Crystal	Symmetry	System	Theory	Remark	Result
RbBiTe2	P63/mmc	-	DFT (PBE)	-	atomic volume 40.4 Å3/atom
potassium tetrasilicate (K₂Si₄O₉)	P1̄	uniaxially strained by -1.6% along [100]	DFT (PBEsol)	-	computed band-gap energy 4.58 eV
Hg5 Sb1	R32	-	DFT (PBEsol)	-	lattice parameter a 5.747 Å; c-axis length 15.15 Å; density 12.93 g/cc; ⟨dNN⟩ 3.158 Å
InGaPAs	P3m1	on the lattice of InGaPSb	DFT (PBE)	-	⟨dNN⟩ 2.616 Å; average of the 4 shortest interatomic distances from the As site 2.665 Å
C2 V3	Pnma	-	MACE-MPA-0 (machine-learned potential)	without LO-TO splitting	ω_max(Γ) 569 cm⁻¹
Mo1 Nb1	R3̄m	in the WMo lattice	SCAN	-	density of states N(E) averaged over approximately EF ± 0.2 eV 0.887 states/eV per atom
YSc2BN4	I4/mmm	-	PET-OMAD-S (machine-learned potential)	-	c44 42.45 GPa; isotropic Poisson ratio (VRH) 0.293; polycrystalline P-wave velocity 7.597 km/s; shear sound speed (polycrystalline) 4.108 km/s; θD from the mean sound velocity 608.9 K
N2 O1 Si1 Ti1	Cc	-	DFT (PBEsol)	-	computed smallest valence-to-conduction band gap at the same k-point 2.512 eV
ordered AlP₀.₅As₀.₅	Cm	-	GFN1-xTB (tight binding)	-	ΔE relative to Cc 0.53 meV atom⁻¹
aluminium monoselenide (AlSe)	-	two-dimensional (2D) nanosheet	DFT-LDA	-	computed band-gap energy 1.51 eV
half-Heusler DyPtBi	-	-	r2SCAN meta-GGA	-	bulk modulus B0 76 GPa
1T-TiSe2	P-3m1	at 6 GPa	r2SCAN+D3(BJ)	without LO-TO splitting	ω_max(Γ) 341 cm⁻¹
O6 Pb2 Ta1 Ti1	P4/mmm	uniaxially strained by +1% along [100]	HSE06 hybrid DFT	doubtful	maximum local spin moment 0.000 μ_B
ordered WS₁.₅Se₀.₅	-	two-dimensional (2D) nanosheet, uniaxial Δa/a0 = +0.5%, with a the shortest lattice vector	PBE0@PBE	-	computed band-gap energy 3.07 eV
O6 Pb2 Sn1 Zr1	Pmm2	-	DFT-LDA	doubtful: it includes the strain energy of another functional's geometry	energy difference ΔE with respect to the Imm2 ordered configuration 8.700 meV atom⁻¹
Ga2PI	P3m1	-	r2SCAN meta-GGA	doubtful: it includes the strain energy of another functional's geometry	E_form -0.18 eV atom⁻¹